the transition state of the gas-phase protolysis WH2Cp2 + CH3OH → WH(CH3O)Cp2 + H2, singlet path by ωB97X-D3(BJ) → magnitude of the imaginary frequency 1375 cm-1, W-H distance (additional bond between the two reactants) 2.41 Å, W-H Mayer bond order (additional bond between the two reactants) 0.12, total Hirshfeld charge on the first reactant's atoms 0.25 e
perovskite-type BaTiO₃ in which hafnium replaces 5 of the titanium atoms in 8 formula units, one quasi-random cell, stress-free, space group Amm2, pseudocubic axes a ≤ b ≤ c by PBEsol on r²SCAN+rVV10 geometries (remark: not checked against measurements) → mean Born effective charge of Hf along a 6.31 e, mean Born effective charge of Hf along b 6.03 e, mean Born effective charge of Hf along c 6.03 e, mean Born effective charge of O along a -2.98 e, mean Born effective charge of O along b -2.87 e, mean Born effective charge of O along c -2.87 e
aqueous-phase scission of the silicon–germanium bond in SiH(OH)₂-GeH₃ (a molecular model for SiGe) by the OH⁻ ion, 3 extra explicit H2O, [etchant] = 1 M, associative pathway by r²SCAN-D4/SMD//B3LYP-D4 (remark: this method missed its lab check) → Gibbs energy of the reactant complex relative to the separated reactants (25 °C) -17.2 kJ/mol, Gibbs energy of the first transition state relative to the separated reactants (Si-O forms, 25 °C) 31.2 kJ/mol, Gibbs energy of the first intermediate relative to the separated reactants (adduct, 25 °C) 3.0 kJ/mol, Gibbs energy of the second intermediate relative to the separated reactants (with the bond broken and a new group on the center, 25 °C) -50.5 kJ/mol, Gibbs energy of the third transition state relative to the separated reactants (H transfer, 25 °C) -36.6 kJ/mol, Gibbs energy of the product complex relative to the separated reactants (25 °C) -110.2 kJ/mol
amorphous In-Ga-Zn-O (In:Ga:Zn = 4:2:3), O atom (bonded to 1 In, 2 Ga and 1 Zn; 3.58 Å from the defect) at interstitial H (charge +1; as a hydroxyl; nearest metals Zn at 2.3 Å, Zn at 2.4 Å, Zn at 2.8 Å, In at 2.9 Å and Zn at 2.9 Å) by r2SCAN (remark: not checked against measurements; a learned potential made the glass; without the cell's charged background, about 0.2 eV higher per unit of positive charge; with the core hole its sign may differ) → initial-state O 1s binding-energy shift (relative to its element's mean in the defect-free film) 0.11 eV, initial-state O 1s binding-energy shift (relative to the same atom without the defect) 0.04 eV
ZrBi in Cmcm, r2SCAN structure, axes a < b < c by r²SCAN + SOC → ballistic conductance per area (across the (111) plane) 0.225 ×10¹⁵ S/m²
the reaction cyclo[CH(CH3)CH2CH2CH2CH2]* → cyclo[C(CH3)CH2CH2CH2CH2]* + H* on Ru(0001) by harmonic transition-state theory on rev-vdW-DF2 (remark: this method missed its lab check on barriers) → log10 of the forward rate constant in s⁻¹ (200 °C) 5.4, log10 of the forward rate constant in s⁻¹ (300 °C) 6.6, log10 of the forward rate constant in s⁻¹ (400 °C) 7.5, log10 of the backward rate constant in s⁻¹ (300 °C, per site at unit coverages) 6.4, log10 of the reaction probability per collision from the gas (300 °C) -3.3
ligand-exchange pathway from TaF₅ + Al(CH₃)₂Cl to TaClF₄ + Al(CH₃)₂F in the gas phase by collision-limit rate theory on r²SCAN-D4//ωB97X-D3(BJ) (remark: not checked against measurements; no saddle was found, and the real rate may be far lower; the pair may be trapped as a complex) → log10 of an upper bound on the rate constant in cm³ molecule⁻¹ s⁻¹ (100 °C, high-pressure limit) -10.3, log10 of an upper bound on the rate constant in cm³ molecule⁻¹ s⁻¹ (200 °C, high-pressure limit) -10.0, log10 of an upper bound on the rate constant in cm³ molecule⁻¹ s⁻¹ (300 °C, high-pressure limit) -9.9, log10 of an upper bound on the rate constant in cm³ molecule⁻¹ s⁻¹ (400 °C, high-pressure limit) -9.8
PH3 adsorbed on fluorinated wurtzite ZnO(10-10), with 11.9 F per nm², coverage 0.75 per nm², intact by HSE06-D3//r²SCAN+rVV10 (remark: not checked against measurements; the surface is metastable, as it has a lower form; a bond of the surface opens) → adsorption energy (negative if bound) -0.81 eV
amorphous In-Ga-Zn-O (In:Ga:Zn = 3:1:2), O atom (bonded to 3 In at 2.05 to 2.18 Å), quenched, defect-free, sample ID 3 by r2SCAN (remark: such values missed their lab check; a learned potential made the glass) → quadrupole coupling C_Q of ¹⁷O -1.76 MHz, field-gradient asymmetry η 0.72
reaction Cl₂* → 2 Cl* on Si-terminated NbSi₂(101̄2) by optB88-vdW//rev-vdW-DF2 (remark: the same calculation in rev-vdW-DF2 missed its lab check; no saddle, as the path falls straight to the products; a reactant or product has no intact minimum) → energy of the proposed path's top relative to the gas-phase reactant -0.72 eV
reaction NiCp(NO)* → Ni(cyclo[CCHCHCHCH])(NO)* + H* on Ni/Si-terminated NiSi(111) by RPBE//rev-vdW-DF2 (remark: this method puts whole depositions too far uphill) → reaction energy (each species adsorbed separately) 0.14 eV
rutile-type TiO₂–SiO₂ superlattice with (110) interfaces, 3 and 1 cation planes in turn, stress-free, space group Pmma, the ideal rutile cell's axes a ≤ b by PBEsol (remark: the same calculation in PBEsol on the r2SCAN+rVV10 structure missed its lab check; functionals give different space groups) → optical permittivity along a 6.29, optical permittivity along b 6.29, optical permittivity along c 7.72
ligand-exchange pathway from CuCl + Zn(C₂H₅)₂ to Cu(C₂H₅) + Zn(C₂H₅)Cl in the gas phase by ωB97M-V//ωB97X-D3(BJ) (remark: not checked against measurements) → reaction enthalpy at 298 K -15.1 kJ/mol, Gibbs energy of reaction at 100 °C and 1 bar -18.0 kJ/mol, Gibbs energy of reaction at 200 °C and 1 bar -19.2 kJ/mol, Gibbs energy of reaction at 300 °C and 1 bar -20.5 kJ/mol, Gibbs energy of reaction at 400 °C and 1 bar -21.7 kJ/mol
Nb₃B₃C in Cmcm, no. 63, crystal structure from r2SCAN, cell edges c, a, b in order of increasing length by r²SCAN + SOC → mean Fermi velocity 5.71 ×10⁵ m/s
regular Si-Si bond near the SiO₂/strained-Si₀.₇₅Ge₀.₂₅(001) interface (lattice-matched in plane to Si), 1.6 Å into the Si0.75Ge0.25 from interface 1, total charge 0, reaction: among the atoms of Si-Si + H2O, a step that breaks Si-Si and O-H and forms Si-O, Si-H and Si-O by RPBE (remark: one path at one site in one model; a more direct path may be much lower; not checked against measurements) → forward barrier 2.20 eV, reverse barrier 1.77 eV
amorphous Al₂O₃ surface with an OH density of 7.2 nm⁻², reaction [C8H17S]* + MoCl5 → Cl* + [C8H17S]MoCl4 at a full inhibitor layer of 1-octanethiol (bound by OctSH + OH* → C8H17S* + H2O; 4.5 per nm²), less one molecule per cell,, 1.11 nm² surface unit cell by rev-vdW-DF2//r²SCAN+rVV10 (remark: not checked against measurements; in the adsorbed product the ligand only bridges to the surface; one patch of a glass that a learned potential made; the slab has a lower form) → reaction energy (from the separated reactants to the adsorbed products) -1.31 eV